r2SCAN-D4//ωB97X-D3(BJ) predicts that the pre-reactive complex for the protonolysis reaction InCl3 + N2H4 → In(NH2NH)Cl2 + HCl in the gas phase (total electron spin 0) (remark: not checked against measurements) has an enthalpy at 298 K relative to the separated reactants of -127.2 kJ/mol.

r2SCAN+rVV10 gives lone cadmium adatom on suspended monolayer graphene with a subnanometre one-ring pore (six C atoms removed) whose 6 edge atoms are each capped by one hydrogen atom (adatom at its binding site) (remark: this method missed its lab check) a distance from the sheet's mid-plane of 2.61 Å.

PBEsol ΔSCF on HSE06 geometries predicts that an N atom (bonded to 1 N at 1.61 Å and 3 Si at 1.74 to 1.99 Å; 1.6 Å from the defect's centre; 4.7 Å into the amorphous Si3N4 from the interface at the metal face (0001) of Al0.25Ga0.75N) at an N dangling bond (backed by two Si) (charge +1; 3.5 Å into the amorphous Si3N4 from the interface at the metal face (0001) of Al0.25Ga0.75N) in a stack of Si3N4/Al0.25Ga0.75N structure with polar interfaces (remark: atoms' shifts narrowly missed their lab check; one small model of the interface) has a core-level N 1s binding-energy shift (relative to the same atom without the defect) of 2.61 eV, an initial-state part of the N 1s shift (relative to the same atom without the defect) of 3.15 eV and a final-state (screening) part of the N 1s shift (relative to the same atom without the defect) of -0.54 eV.

LAK on r2SCAN geometries predicts that an O atom (bonded to 1 In, 2 Ga and 1 Zn; to 1 In, 1 Ga and 1 Zn without the defect; 2.45 Å from the defect) at interstitial H (charge -1; as H on metal; nearest metals Zn at 1.8 Å, In at 1.9 Å, Ga at 2.7 Å, In at 3.2 Å and Ga at 3.2 Å) in a-InGaZnO (In:Ga:Zn = 1:3:2) (remark: such values missed their lab check; a learned potential made the glass; usually not the lowest form at this charge) has a quadrupole coupling C_Q of ¹⁷O of -1.58 MHz.

HSE06 ΔSCF on r2SCAN+rVV10 geometries predicts that a surface Al atom (bonded to 3 N, and to Cl of the adsorbate; 0.1 Å below the adsorbate-free surface's top heavy atom) beside intact adsorbed SiMe3Cl on bare AlN(10-10) (coverage 1.08 per nm²) (remark: its lab check passed, but had no case like this; at best metastable, as a reacted form is lower) has a core-level Al 2p3/2 binding-energy shift (relative to the substrate's own line) of 0.75 eV.

PBEsol on HSE06 geometries gives V_O–V_O in sinoite (disilicon dinitride oxide) (charge +1, spin 1/2, about Cs symmetry, nucleus: Si with 3 N at 1.69 to 1.70 Å, with the most spin, mean of 2 alike) (remark: this charge is never the stable one; the isotropic part lacks core polarization) an isotropic ²⁹Si hyperfine coupling a of -164 MHz and an axial ²⁹Si hyperfine coupling b (A∥ = a + 2b) of -20.0 MHz.

RPBE gives the fcc Ir(111) / 12.1 C atoms per nm² / fcc Ir(111) junction (listed from the bottom up, close-packed rows parallel, the two leads aligned) (remark: the same calculation in r2SCAN missed its lab check; an idealized interface; a lower structure may exist) a work of separation (at the weakest cut) of 2.27 J/m².

r2SCAN meta-GGA gives the 11 O atoms (those within 4 Å of the defect) at an O vacancy (charge 0; the missing O was bonded to 3 In and 1 Zn; nearest metals In at 1.5 Å, Zn at 1.8 Å, In at 2.3 Å, In at 2.9 Å and Zn at 3.3 Å) in amorphous In-Ga-Zn oxide (In:Ga:Zn = 5:1:6) (remark: not checked against measurements; a learned potential made the glass) a mean initial-state O 1s binding-energy shift (relative to the same atoms without the defect) of 0.07 eV.